DFT results

amorphous InGaZnO4 (cooled at 3 K/ps), O atom (neighbours In at 2.03 Å (which has 5 O), In at 2.13 Å (5 O), In at 2.20 Å (6 O); 2.76 Å from the defect) at an O vacancy (charge +2; the missing O was bonded to 1 In and 1 Ga; nearest metals In at 2.3 Å, Zn at 2.9 Å, Ga at 3.1 Å, In at 3.2 Å and In at 3.3 Å), 1 eV broadening, energy scale calibrated to ZnO's measured peak by LAK with a full core hole on r2SCAN geometries (remark: such values missed their lab check; a learned potential made the glass; includes a lasting rearrangement of the glass) → 5th peak energy in O K-XANES (of 5 peaks) 545.7 eV